Calculated properties

* V2P (Pnma): PET-OMat-S (machine-learned potential) cell volume per atom 12.7 Å3/atom
* WUB4 (Cmmm, No. 65), +2% (001) biaxial strain: DFT-PBEsol cell volume per atom 10.4 Å3/atom